crystal & space group & functional & volume [Å³ per atom] \\
\hline
Ga₃AlP₂Sb₂ & Amm2 & PBEsol & 25 \\
Au2NiIn & Pmmm & PBE & 17 \\